Simulation summary

cubic PdHfF6 (Fm-3m) by r²SCAN and HSE06 (remark: has imaginary modes) -> electronic permittivity 2.16, refractive index 1.47, birefringence 0.000, reflectance below the gap 0.036, electronic polarisability 9.62 Å³ per formula unit, highest polar longitudinal frequency 622 cm-1
La6FeGe2S14 (P3) by r2SCAN -> nearest neighbours (Ge–S) 2.18 Å, nearest neighbours (Fe–S) 2.58 Å, nearest neighbours (La–S) 2.85 Å
β-SbO2 (C2/c), at 600 kelvin by r2SCAN -> frequency below which heat is carried (50%) 59 cm-1, frequency below which heat is carried (90%) 233 cm-1
CsC10 (Im-3), at 300 K by r2SCAN -> frequency below which heat is carried in 100 nm grains (50%) 46 cm-1, frequency below which heat is carried in 100 nm grains (90%) 80 cm-1